{"compound": "(111)-oriented bixbyite In2O3 with a clean surface", "system": "reaction InCl3* + DME(g) → InCl3(DME)* (DME = 1,2-dimethoxyethane) at a top In atom (originally bonded to 5 O), surface area of 1.78 nm² per cell", "method": "ωB97M-V//r²SCAN+rVV10", "remark": "not checked against measurements; a state may be metastable; the last uptake includes an O atom's return to its site", "reaction energy for uptake of the ligand [eV]": -1.11}
{"compound": "amorphous InGaZnO4 of low density (5.53 g/cm³)", "system": "O atom (of a hydroxyl; neighbours Ga at 1.93 Å (which has 4 O), Zn at 2.03 Å (5 O); H at 0.968 Å; 0.97 Å from the defect) at interstitial H (charge -1; as a hydroxyl; nearest metals Ga at 2.4 Å, Zn at 2.5 Å, In at 3.1 Å, Ga at 3.4 Å and Zn at 3.6 Å)", "method": "r²SCAN ΔSCF", "remark": "a learned potential made the glass; metals trap two of the electrons, and in HSE06 such forms are almost never as stable as charge +1; includes a lasting rearrangement of the glass; without the cell's charged background, about 0.2 eV higher per unit of positive charge", "core-electron binding energy shift ΔCEBE of O 1s from the O mean in the defect-free film [eV]": 2.11}
{"compound": "elementary step SiHN(C(CH3)(NCH(CH3)2))(CH(CH3)2)* → SiN(C(CH3)(NCH(CH3)2))(CH(CH3)2)* + H* over CoSi2(111) with Si termination", "method": "r²SCAN+rVV10//rev-vdW-DF2", "remark": "the same calculation in rev-vdW-DF2 missed its lab check", "Ea from the adsorbed reactant [eV]": 0.85}
{"compound": "asymmetric 40.5° grain boundary (5 -14 3)/(-5 -13 6) (Σ23) in fcc Ag", "method": "PBEsol", "remark": "not checked against measurements", "EGB [J/m²]": 0.72}
{"compound": "α-cristobalite SiO2(101) with a surface NH2 density of 4.9 nm⁻²", "system": "inhibitor layer of butanethiol (bound by BuSH + NH2* → C4H9S* + NH3), supercell area 1.63 nm², surface density 0.6 molecules per nm²", "method": "r²SCAN+rVV10", "remark": "the slab has a lower form; this layer may not form", "mean interatomic distance of the S-Si bonds to the surface [angstrom]": 2.13, "mean Bader charge of the largest adsorbed fragment of a molecule [e]": -0.72, "dipole moment change per cell with respect to the uninhibited surface (positive end outward = positive) [e Å]": -0.21}
{"compound": "AlH(CH3)Cl(a) → Al(CH3)Cl(a) + H(a) on NiAl(110)-Al/Ni", "method": "optB88-vdW//rev-vdW-DF2", "remark": "the same calculation in rev-vdW-DF2 missed its lab check", "Ea from the adsorbed reactant [eV]": 0.10, "Ea,app (from the gas-phase reactant) [eV]": -1.78}
{"compound": "Al_Ga with an additional H near the a-SiO2/a-InGaZnO4 interface, model 2", "system": "at a depth of 6.4 Å in amorphous InGaZnO4 from interface 1", "method": "r2SCAN", "remark": "one site in one model; this method missed its lab check", "O–H bond length in charge state +1 [angstrom]": 1.008, "harmonic O-H stretch wavenumber, charge state +1 [cm-1]": 2876, "harmonic O-D stretch wavenumber at charge state +1 [cm-1]": 2094}
{"compound": "beta-Si3N4", "system": "substitutional B impurity at the Si site paired with a Si-on-N antisite defect, charge +2, on the N site with 3 Si at 1.73 Å, atom: N with 1 B at 1.44 Å and 2 Si at 1.77 Å, 1.4 Å from the defect", "method": "HSE06 ΔSCF on r²SCAN geometries", "remark": "such values missed their lab check", "nitrogen 1s core-electron binding energy minus its value at the same site in the defect-free lattice [eV]": 1.44, "N 1s binding energy minus its site-averaged value in the defect-free lattice [eV]": 1.54}